{"formula": "Sn7ZnBa2", "sg": "P-4m2, tetragonal", "xc": "r2SCAN", "ωp [eV]": 4.61, "√⟨v_F²⟩ [×10⁵ m/s]": 8.08, "ρ0 × λ [×10⁻¹⁶ Ω m²]": 20.5, "ωp,min [eV]": 1.19, "plasma frequency along the direction where it is highest [eV]": 5.58, "resistivity–mean free path product along the best axis [×10⁻¹⁶ Ω m²]": 14.3}